Calculated properties

Compound	Symmetry	Case	Method	Remark	Result
diamond cubic Si	Fd-3m	B on Si's site next to interstitial Ni, charge -1, C3v symmetry, local vibrational mode: the only one found about its light atoms	r2SCAN	further local modes may be missing	share of the mode's kinetic energy (on the defect's B) 0.88; share of the mode's kinetic energy (on a Si 2.03 Å from the defect's B) 0.09; angle of the motion from a ⟨111⟩ direction (for the defect's B) 0 degrees
4H-SiC	P6_3mc	missing carbon atom neighboring a hydrogen interstitial, 4H polytype, charge 0, Cs symmetry, local vibrational mode: the highest of 2, mainly a stretch of Si-H	r2SCAN	-	share of the mode's kinetic energy (on the defect's H) 0.95; share of the mode's kinetic energy (on a Si 1.59 Å from the defect's H) 0.02; angle of the motion from the c axis (for the defect's H) 10 degrees
GaN	-	phosphorus-for-nitrogen substitution neighboring a hydrogen interstitial, charge +1, Cs symmetry, local vibrational mode: the 5th highest of 6 found about its light atoms, mostly of atoms other than the defect's H, in a phonon gap	r2SCAN	the structure may be metastable in r2SCAN	share of the mode's kinetic energy (on an N 1.02 Å from the defect's H) 0.43; share of the mode's kinetic energy (on a nearby P) 0.30; share of the mode's kinetic energy (on a nearby Ga, the higher in share of 2 such) 0.06; share of the mode's kinetic energy (on the defect's H) 0.03; share of the mode's kinetic energy (on a Ga 1.88 Å from the defect's H) 0.03; share of the mode's kinetic energy (on a nearby Ga, the lower in share of 2 such) 0.02
ZnO	-	missing oxygen atom neighboring a hydrogen interstitial, charge +1, C3v symmetry, local vibrational mode: the 2nd highest of 2	r2SCAN	the H fills the vacancy	share of the mode's kinetic energy (on the defect's H) 0.90; angle of the motion from the c axis (for the defect's H) 0 degrees